Simulation summary

crystal & system & method & binding energy (positive if they attract) (Ca_Al(+1) + Ga_Al(0) → Ca_Al–Ga_Al(+1)) [eV] & binding energy (positive if they attract) (Ca_Al(0) + Ga_Al(0) → Ca_Al–Ga_Al(0)) [eV] & binding energy (positive if they attract) (Ca_Al(-1) + Ga_Al(0) → Ca_Al–Ga_Al(-1)) [eV] \\
\hline
AlN & complex of a Ga-for-Al substitution and a Ca-for-Al substitution & PBE0 & 0.02 & 0.01 & -0.04 \\